First-principles data

Calculations on Al4PtNiCo2 (space group R-3m, no. 166) with r2SCAN yield a sizes of spin moments (with spin-orbit coupling, Co) of 1.20 μB, a sizes of spin moments (with spin-orbit coupling, Ni) of 0.37 μB and a net spin moment (with spin-orbit coupling) of 2.52 μB per formula unit.